| formula | theory | remark | length of the longest Mo-Cl bond within the adsorbed species [Å] |
|---|---|---|---|
| Mo((CH3)3CN)2Cl2 adsorbed on Mo(110) | rev-vdW-DF2 | some starts fell apart, so it may be short-lived | 2.78 |